DFT results

La2OS2 (P4/nmm) by r²SCAN → effective mass of electrons 0.46 m0
ordered Ge0.5Sn0.5Se0.25Te0.75 (C2/m) by r²SCAN (remark: doubtful: the gap is so narrow that the bands may be inverted) → effective mass of electrons 0.12 m0
CsAlTe2 (Immm) by r²SCAN → effective mass of electrons 0.51 m0
MgAlInSnO6 (R3) by MVS → effective mass of electrons 0.30 m0
CdZnSnO4 (Pmma), -3% strain along the [001] axis, no transverse cell relaxation by GGA-PBEsol → effective mass of electrons 0.17 m0
Cu4ScInAl2S4Se4 (C2) by r²SCAN → effective mass of electrons 0.21 m0
PbIn2Te4 (I422) by SCAN → effective mass of electrons 0.15 m0
BiPbF7 (P-1) by rVV10 → effective mass of electrons 1.07 m0
KNbO3 (Amm2) by HSE (remark: doubtful: a reported test of magnetic order or of stability may not show what is said of it) → effective mass of electrons 0.53 m0
A-type Y2O3, -3% strain along the [11-20] axis, no transverse cell relaxation by HSE → effective mass of electrons 0.76 m0
GeBr4 (C2/c), under 8 GPa by mBEEF → effective mass of electrons 1.14 m0
ordered LiSrAs0.75P0.25 (Pm), under 3 GPa by PBEsol+D3(BJ) → effective mass of electrons 0.52 m0